Computed values

According to HSE06 hybrid DFT, Ge on Al's site next to Zr on Al's site in α-Al2O3 (R-3c) (charge +1, spin 1/2, about C3 symmetry, nucleus: Al with 6 O at 1.82 to 2.06 Å, 2.92 Å from the atom with the most spin, mean of 3 alike) (remark: this charge is never the stable one; the isotropic part lacks core polarization) has a ²⁷Al principal hyperfine constant A$_{ii}$ (smallest in magnitude) of -3.19 MHz, a principal ²⁷Al hyperfine coupling of second-largest magnitude of -4.42 MHz and a largest-magnitude principal value of the ²⁷Al hyperfine tensor of -4.88 MHz.

At the HSE06 hybrid DFT level, the Hf$_{\mathrm{Al}}$-Sc$_{\mathrm{Al}}$ associate in 2H-AlN (charge 0, spin 1/2, about C1 symmetry, nucleus: Al with 4 N at 1.86 to 1.92 Å, 3.05 Å from the atom with the most spin) (remark: the isotropic part lacks core polarization) shows a ²⁷Al principal hyperfine constant A$_{ii}$ (smallest in magnitude) of 5.72 MHz, a principal ²⁷Al hyperfine coupling of second-largest magnitude of -8.81 MHz and a largest-magnitude principal value of the ²⁷Al hyperfine tensor of -8.91 MHz.